Calculated properties

## ZnMe2 adsorbed on Si(111), with one H on each top Si atom, coverage 0.87 per nm², intact
HSE06-D3//r2SCAN+rVV10 results
remark: not checked against measurements
adsorption energy, negative when adsorption is favourable: -0.35 eV

## CoCp2 adsorbed on α-quartz SiO2(0001) with 9.7 geminal silanols per nm², molecular adsorption, coverage 0.70 nm⁻²
ωB97M-V//r2SCAN+rVV10 results
remark: the same calculation in r2SCAN+rVV10 missed its lab check
adsorption energy, negative when adsorption is favourable: -0.52 eV

## Hf(NEtMe)4 adsorbed on amorphous Al2O3 with 7.2 OH per nm², molecular adsorption, coverage 0.45 nm⁻²
HSE06-D3//r2SCAN+rVV10 results
remark: not checked against measurements; one small patch, and a learned potential made the glass; the surface is metastable, as it has a lower form; at best metastable, as a reacted form is lower in r2SCAN+rVV10
adsorption energy, negative when adsorption is favourable: -1.91 eV

## SiHCl3/Ru(0001) adsorption system
RPBE//rev-vdW-DF2 results
remark: the same calculation in rev-vdW-DF2 missed its lab check; some starts fell apart, so it may be short-lived
surface binding energy of the adsorbate, E_b (negative if bound): 0.76 eV
reaction energy to form it from the gases HCl, SiH4 and H2: -1.38 eV